Computed values

r2SCAN+rVV10 predicts that a neutral N atom on Si's site in clean Si(001)-(2×1) surface, ε<sub>xx</sub> = ε<sub>yy</sub> = +3.0% (2.51 nm² simulation cell) (remark: this method missed its lab check; a bare dimer is flat rather than buckled in some state; a structure isn't fully relaxed; includes a rearrangement of the surface; on this stretched face a flat dimer may be lower) has an energy change on moving the atom from the ninth layer to the top layer of -2.46 eV, a segregation energy from layer 9 to layer 4 (between dimer rows), negative if favorable of 0.11 eV and a layer-9-to-layer-4 segregation energy, beneath-dimer-row position, negative values favour segregation of -1.86 eV. rev-vdW-DF2//r2SCAN+rVV10 gives a neutral P atom on Si's site in clean Si(001)-2×1, strained by +1.5% in its plane (computational cell spanning 2.44 nm^2) (remark: r2SCAN+rVV10 missed its lab check; the reference's carrier lies at the surface, so it depends on that one's depth) a segregation energy from the ninth atomic layer to the top atomic layer (negative if favourable) of -0.90 eV, a surface segregation energy from the 9th to the 2nd atomic layer, negative if favored of -0.33 eV, a segregation energy, ninth to third atomic layer between the dimer rows, negative values favorable of 0.02 eV, an E(layer 3, under a dimer row) − E(layer 9), negative if favorable of -0.40 eV, an E<sub>seg</sub> from layer 9 to layer 4 between dimer rows, negative if favourable of -0.04 eV and an E(layer 4, under a dimer row) − E(layer 9), negative if favorable of -0.47 eV. RPBE//r2SCAN+rVV10 predicts that a neutral Al atom on Si's site in 3C-SiC(001)-2×1:H (1.52 nm² simulation cell) (remark: r2SCAN+rVV10 missed its lab check; a carrier lies partly on the slab's underside) has an energy change on moving the atom from the ninth layer to the top layer of -0.07 eV, a third-layer segregation energy between the dimer rows, referenced to the ninth layer, negative if favourable of 0.11 eV and a segregation energy from the ninth atomic layer to the top atomic layer, with that site's H released to the gas as ½ H<sub>2</sub>, negative if favourable of -0.28 eV. HSE06-D3(BJ)//r2SCAN+rVV10 gives a neutral S atom on Si's site in clean Si(001)-(2×1) surface, ε<sub>xx</sub> = ε<sub>yy</sub> = −3.0% (2.22 nm² simulation cell) (remark: r2SCAN+rVV10 missed its lab check; its electronic state is in doubt; may include the trapping of the dopant's carrier) an energy change on moving the atom from the ninth layer to the top layer of -3.49 eV, a segregation energy to the 2nd atomic layer from the 9th (negative = energetically favored) of -1.62 eV, a third-layer segregation energy between the dimer rows, referenced to the ninth layer, negative if favourable of -0.37 eV, a layer-9-to-layer-3 segregation energy, beneath-dimer-row position, negative values favour segregation of -1.53 eV, a segregation energy from layer 9 to layer 4 (between dimer rows), negative if favorable of -0.23 eV and an E(layer 6) − E(layer 9) of -0.14 eV. HSE06-D3(BJ)//r2SCAN+rVV10 gives a neutral Si atom on C's site in diamond(001)-2×1, clean (1.01 nm² simulation cell) (remark: r2SCAN+rVV10 missed its lab check; includes a rearrangement of the surface; its electronic state is in doubt) an energy change on moving the atom from the ninth layer to the top layer of -3.03 eV and a layer-9-to-layer-3 segregation energy, beneath-dimer-row position, negative values favour segregation of -1.39 eV. rev-vdW-DF2//r2SCAN+rVV10 gives a neutral S atom on Ge's site in Ge(001)-2x1:H (1.28 nm² simulation cell) (remark: r2SCAN+rVV10 missed its lab check; includes a rearrangement of the surface) an energy change on moving the atom from the ninth layer to the top layer of -0.94 eV, a third-layer segregation energy between the dimer rows, referenced to the ninth layer, negative if favourable of -0.12 eV and a layer-9-to-layer-3 segregation energy, beneath-dimer-row position, negative values favour segregation of -0.63 eV.